Calculated properties

Within DD-RSH-CAM, S vacancy in 3R-MoSeS (R3m) is found to have a transition level above valence band (0/-1) of 0.74 eV, a transition level below conduction band (0/-1) of 0.60 eV, a transition level above valence band (-1/-2) of 1.22 eV and a transition level below conduction band (-1/-2) of 0.13 eV.
Within r²SCAN, a self-trapped hole polaron in GaLaSr$_2$O$_5$ (Fmmm) is found to have a trapping energy of 0.60 eV, a level above valence band of 1.81 eV, a distortion energy of 1.18 eV and a hopping barrier of 0.17 eV.
Within HSE, the selenium self-interstitial (Se$_\text{i}$) in Mg$_5$Se$_4$S (Immm) is found to have a transition level above valence band (+1/0) of 0.17 eV and a transition level below conduction band (+1/0) of 2.53 eV.
S vacancy in La2Cu2O2TeS (P4mm) was studied in DD-RSH-CAM, where its transition level above valence band (0/-1) equals 2.09 eV, its transition level below conduction band (0/-1) equals 0.50 eV, its transition level above valence band (-1/-2) equals 2.21 eV and its transition level below conduction band (-1/-2) equals 0.38 eV.
the In$_2$Ag$_2$Se$_3$S(20$\bar{1}$) surface (C2) (terminated by Ag over S, from the bulk band edges) was studied in r²SCAN+rVV10, where its electron affinity equals 5.15 eV.
the ZrIn$_2$F$_6$(110) surface (C2/m) (terminated by In over F, from the bulk band edges) was studied in r²SCAN+rVV10, where its electron affinity equals 2.88 eV.
Thulium at the zinc position (Tm$_\text{Zn}$) in AlZn$_2$O$_2$N (Cmc2$_1$) was studied in HSE (remark: 4f levels left out), where its transition level above valence band (+1/0) equals 3.26 eV and its transition level below conduction band (+1/0) equals 0.05 eV.
Within r²SCAN with HSE06 band edges, interstitial hydrogen (H$_\text{i}$) in copper vanadium selenide (Cu$_3$VSe$_4$) (P$\bar{4}$3m) is found to have a transition level above valence band (+1/0) of 0.76 eV, a transition level below conduction band (+1/0) of 0.97 eV, a transition level above valence band (0/-1) of 1.31 eV and a transition level below conduction band (0/-1) of 0.42 eV.
The (100) surface plane of lithium thioantimonite (Li$_3$SbS$_3$) (Pna2$_1$) (terminated by S over Li) was studied in r²SCAN, where its outer atoms move out from slab middle (S) equals -0.03 Å.
the Heusler InPt$_2$Sc(111) surface (terminated by Pt over Sc) was studied in r²SCAN, where its work function equals 4.49 eV.
A random alloy of Mo0.65Hf0.35Se2 (R3m) was studied in r²SCAN+rVV10, where its mixing energy equals 70.3 meV/atom, its interaction parameter equals 0.927 eV per shared site, its net spin moment equals 0.03 μB/atom, its density equals 7.11 g/cm³ and its volume above Vegard's law equals -0.8 %.
Within r²SCAN, the (001) surface plane of dicalcium cuprate (Ca$_2$CuO$_3$) (Immm) (terminated by O over Ca, from the bulk band edges) is found to have an electron affinity of 2.12 eV.
Within PBE0, N on B's site next to N on B's site in h-BN (P63/mmc) (remark: the host may rearrange around N_B–N_B(-1); the host may rearrange around N_B(-1)) is found to have a binding energy (positive if they attract) (N_B(-1) + N_B(0) → N_B–N_B(-1)) of 0.61 eV.
Within r²SCAN, the (0001) surface of CaAuSb (P63/mmc) (ending in half a plane of Ca over AuSb) is found to have a tensile surface stress averaged over directions of -0.4 N/m.
the Al$_2$Ba$_3$S$_6$(010) surface (C2/c) (terminated by Ba over 2 S, from the bulk band edges) was studied in r²SCAN+rVV10, where its electron affinity equals 0.63 eV.
The (010) surface of MgSn2F6 (P21/c) (ending in F over F and SnF) was studied in r²SCAN, where its outer atoms move out from slab middle (F) equals -0.25 Å.
A silicon-on-sulfur antisite defect (Si$_\text{S}$) in Ac$_3$Si$_2$S$_8$I (C2/c) (Wyckoff site 8f, x = 0.22, y = 0.43, z = 0.41) was studied in r²SCAN+rVV10 with HSE06 band edges (remark: further charges may be stable), where its unpaired electrons (charge +4) equals 0.00, its unpaired electrons (charge +2) equals 0.00, its unpaired electrons (charge +1) equals 1, its unpaired electrons (charge 0) equals 0.00, its unpaired electrons (charge -1) equals 1 and its unpaired electrons (charge -2) equals 0.00.
A missing boron atom (V$_\text{B}$) in yttrium metaborate (YB$_3$O$_6$) (Ibam) (on the 4b lattice site at 0.5, 0, 0.25) was studied in HSE (remark: further charges may be stable), where its transition level above valence band (-1/-2) equals 2.28 eV, its transition level below conduction band (-1/-2) equals 4.65 eV, its transition level above valence band (-2/-3) equals 2.42 eV and its transition level below conduction band (-2/-3) equals 4.51 eV.
Within r²SCAN, a dilute Ru impurity in beta-Al$_9$Mn$_3$Si (remark: it replaces Mn; with a chemical potential of -1.02 eV for the replaced atom) is found to have a heat of solution from its element of -2.06 eV.
Within r²SCAN, a self-trapped electron in RbNa2BO3 (Pmmn) (remark: no self-trapped carrier was found) is found to have a trapping energy of 0.00 eV.
The (110) surface of PtSbS (P213) (ending in S over Pt2SbS) was studied in r²SCAN, where its work function equals 5.16 eV.
the PbPdYb(10$\bar{1}$0) surface (P$\bar{6}$2m) (terminated by a half layer of PbPdYb over Pb) was studied in r²SCAN, where its work function equals 3.77 eV.
Within r²SCAN with HSE06 band edges, Y vacancy in Y4Ti3GeO14 (R-3m) (site 3a at 0 0 0, in the growth that favours it most) is found to have a formation energy with Fermi level in mid gap of 0.59 eV.
the ScFe$_2$F$_9$(01$\bar{1}$1) surface (P$\bar{3}$m1) (terminated by a half layer of F over Fe$_2$ScF$_6$, from the bulk band edges) was studied in r²SCAN+U, where its ionization potential equals 10.92 eV.